Calculated properties

When Zr-on-Al substitutional defect near the amorphous ZrO2/amorphous Al2O3 heterointerface (distance to interface 1 = 0.8 Å, in a-Al2O3, O coordination number 5) is calculated with TASK (remark: one site in one model; shallow levels aren't counted; includes a wider rearrangement of the stack), the stable defect charge at EF − EV = 0, with EV that of a-ZrO2 is 1 e and the equilibrium defect charge in the n-type limit, EF = EC of amorphous ZrO2 is -1 e.